DFT results

According to DFT (r2SCAN), Hg on Mg's site in MgO [Fm-3m] (in its lowest form at each charge) (remark: the supercell may bias an open shell's anisotropy; not checked against measurements) has a slope of the formation energy with tensile biaxial strain in the (001) plane (charge +2, Fermi level at the valence band top) of -173 meV/% and a slope of the formation energy with tensile strain under uniaxial stress along [110] (charge +2, Fermi level at the valence band top) of -82 meV/%. According to DD-r²SCAN, Cu at the Zr position in baddeleyite (zirconia) (most stable geometry for each charge state) (remark: the supercell may bias an open shell's anisotropy; not checked against measurements) has a slope of the formation energy with tensile biaxial strain in the (001) plane (charge -2, Fermi level at the valence band top) of -108 meV/% and a slope of the formation energy with tensile strain under uniaxial stress along [100] (charge -2, Fermi level at the valence band top) of -63 meV/%. According to DFT (r2SCAN), Hg at the Si position in β-silicon nitride (most stable geometry for each charge state) (remark: the supercell may bias an open shell's anisotropy; not checked against measurements) has a slope of the formation energy with tensile biaxial strain in the (001) plane (charge -1, Fermi level at the valence band top) of -356 meV/%, a slope of the formation energy with tensile strain under uniaxial stress along [100] (charge -1, Fermi level at the valence band top, minimum over orientations) of -166 meV/% and a slope of the formation energy with tensile strain under uniaxial stress along [100] (charge -1, Fermi level at the valence band top, maximum over orientations) of -34 meV/%. At the DD-r²SCAN level, La at the Hf position in monoclinic hafnium oxide [P2₁/c, #14] (most stable geometry for each charge state) (remark: the supercell may bias an open shell's anisotropy; not checked against measurements) shows a slope of the formation energy with tensile biaxial strain in the (001) plane (charge 0) of -248 meV/% and a slope of the formation energy with tensile strain under uniaxial stress along [100] (charge 0) of -47 meV/%.